Simulation summary

- TiV3Mo3 (space group P-1): r2SCAN 3d-projected electron count per Ti site in the occupied bands 2.9, E_F-referenced center of mass of the occupied Ti 3d partial DOS -1.59 eV, 3d-projected electron count per V site in the occupied bands 3.9, E_F-referenced center of mass of the occupied V 3d partial DOS -1.48 eV, 4d-projected electron count per Mo site in the occupied bands 5.4, E_F-referenced center of mass of the occupied Mo 4d partial DOS -2.23 eV
- Y4AsP2S (space group P2/m): r2SCAN abs(C_Q) for S 1.16 MHz, position of the highest-frequency peak in the sulfur NQR spectrum 0.638 MHz
- Cu3HfSc2 (space group Cmmm, no. 65): r2SCAN (remark: metallic, and in good metals electrons carry most of the heat) Pugh's ductility index (B/G) 2.45, v_l 4.71 km s⁻¹, speed of sound (transverse waves) 2.42 km s⁻¹, v_m 2.71 km s⁻¹, θ_D 315 K, κ_ph,min 0.81 W/(m K)
- Al13Au9Ba4 (space group P-6m2, no. 187): r2SCAN Fermi-level DOS including spin-orbit effects 0.38 per eV per atom
- RuTmSi (space group Pnma, no. 62): r2SCAN plasma energy 3.13 eV, root-mean-square Fermi velocity 2.98 ×10⁵ m/s, ρ·λ 16.1 ×10⁻¹⁶ Ω m², minimum plasma energy ħω_p 2.18 eV, maximum plasma energy ħω_p 3.92 eV, resistivity–mean free path product along the best axis 11.2 ×10⁻¹⁶ Ω m²
- VCsOF4 (space group Pnma, no. 62): r2SCAN 5p-projected electron count per Cs site in the occupied bands 6.0, VBM-referenced center of mass of the occupied Cs 5p partial DOS -4.07 eV, 3d-projected electron count per V site in the occupied bands 2.7, VBM-referenced center of mass of the occupied V 3d partial DOS -2.66 eV, 2p-projected electron count per O site in the occupied bands 4.5, VBM-referenced center of mass of the occupied O 2p partial DOS -0.99 eV
- Pd2ScCa (space group P4/mmm, no. 123): r2SCAN volume per atom 19.7 Å³ per atom
- Ti4Nb4Rh (space group I4/mmm): r2SCAN unscreened plasma energy of the conduction electrons 3.89 eV, lowest principal unscreened plasma frequency 3.04 eV, ħω of the lowest plasmon 10.36 eV, plasmonic FOM (−Re ε/Im ε) at 633 nm 0.29, solar absorptance at zero transmittance 34 %, luminous transmittance of a 10 nm thick film 18 %
- Pt8Cr2P (space group P4/mmm, no. 123): r2SCAN plasma energy 3.95 eV, root-mean-square Fermi velocity 3.11 ×10⁵ m/s, ρ·λ 12.2 ×10⁻¹⁶ Ω m², minimum plasma energy ħω_p 2.86 eV, maximum plasma energy ħω_p 4.39 eV, resistivity–mean free path product along the best axis 10.3 ×10⁻¹⁶ Ω m²
- beta-FeTiH (space group Pmma, no. 51): r2SCAN shear elastic modulus 88.6 GPa, Young's modulus 218 GPa, ν 0.23, theoretical density 5.94 g/cm^3, bulk modulus 134 GPa, elastic anisotropy (universal index) 0.13
- Na6MnSe4 (space group P63mc): r²SCAN+rVV10 elastic tensor component C11 49.0 GPa, elastic tensor component C12 27.0 GPa, elastic tensor component C13 18.2 GPa, elastic tensor component C33 41.1 GPa, elastic tensor component C44 11.8 GPa
- Cu5Sc (space group F-43m, no. 216): r2SCAN nearest-neighbour spacing d(Cu–Cu) 2.40 Å, nearest-neighbour bond length d(Sc–Cu) 2.83 Å
- K2NdPmS4 (space group P2/m): r²SCAN+rVV10 energy spacing of the two uppermost valence bands 0.00 eV
- ZrCuRbTe2S (space group Cmcm, no. 63): r²SCAN+rVV10 nearest-neighbour bond length d(Cu–S) 2.33 Å, nearest-neighbour bond length d(Cu–Te) 2.58 Å, nearest-neighbour bond length d(Zr–S) 2.67 Å, nearest-neighbour bond length d(Rb–S) 3.44 Å
- Ga8InZn2 (space group Cm, no. 8): r2SCAN 3d-projected electron count per Zn site in the occupied bands 9.9, E_F-referenced center of mass of the occupied Zn 3d partial DOS -7.91 eV, 5s-projected electron count per In site in the occupied bands 1.3, E_F-referenced center of mass of the occupied In 5s partial DOS -4.56 eV, 5p-projected electron count per In site in the occupied bands 1.6, E_F-referenced center of mass of the occupied In 5p partial DOS -3.93 eV
- Ga4GeS7 (space group Pc, no. 7): r2SCAN formation energy relative to the convex hull 7 meV atom⁻¹, E_coh per atom 3.71 eV per atom, theoretical density 3.45 g/cm^3
- LaRb3Sb2Te6 (space group C2/m, no. 12): r²SCAN+rVV10 volume per atom 38.2 Å³ per atom
- BaTl2S2 (space group R-3m, no. 166): HSE06 theoretical band gap E_g 2.27 eV
- Zr2MnNa5F15 (space group Cmcm, no. 63): r²SCAN+U E_f -3.51 eV per atom
- C11H19ClN2Pd (space group P-1, no. 2): r²SCAN+rVV10 shifted to the HSE06 gap n(589 nm) at 35° from the a axis 1.66, refractive index at 589 nm at 26° to the c axis 1.88, n (λ = 589 nm, E at 52° to b) 1.92
- ordered CoGa0.5Al0.5 (space group Fm-3m, no. 225): r2SCAN plasma energy 4.27 eV, root-mean-square Fermi velocity 6.25 ×10⁵ m/s, ρ·λ 19.0 ×10⁻¹⁶ Ω m²
- Mg2SiS4 (space group I-42m, no. 121): r2SCAN volume per atom 23.4 Å³ per atom
- TaAgF6 (space group C2/m, no. 12): r2SCAN 4d-projected electron count per Ag site in the occupied bands 10, VBM-referenced center of mass of the occupied Ag 4d partial DOS -0.59 eV, 5d-projected electron count per Ta site in the occupied bands 2.0, VBM-referenced center of mass of the occupied Ta 5d partial DOS -5.77 eV, 2p-projected electron count per F site in the occupied bands 5.5, VBM-referenced center of mass of the occupied F 2p partial DOS -4.35 eV
- C18H14N2O (space group C2/c, no. 15): r²SCAN + SOC hole-band spin splitting 0.00 meV, valence-band spin-splitting strength α_v 0.00 eV Å, energy separation of the spin-split conduction bands 0.00 meV, conduction band spin splitting parameter α_c 0.00 eV Å